Calculated properties

crystal  system  theory  remark  oxygen-17 quadrupolar coupling C_Q [MHz]  η (EFG)
amorphous InGaZnO4  O atom (bonded to 1 In, 1 Ga and 2 Zn; 3.03 Å from the defect) at an O vacancy (charge 0; the missing O was bonded to 1 In and 3 Zn; nearest metals Zn at 1.6 Å, Zn at 1.8 Å, In at 1.9 Å, Zn at 2.5 Å and Ga at 3.3 Å)  r²SCAN  such values missed their lab check; a learned potential made the glass  3.20  0.15